Cd4Zn4S5Te3 [P3m1], neutral Te vacancy (V_Te) (next to 4 Zn), 48-atom cell, from the pure elements | MACE-MPA-0 (machine-learned potential) | formation energy: 3.34 eV
NbMoO4 (niobium molybdenum oxide) [I-4m2], neutral O vacancy (V_O) (next to 1 Mo and 2 Nb), 30-atom cell, from the pure elements | HSE06 (remark: doubtful: it includes the strain energy of another functional's geometry) | formation energy: 4.34 eV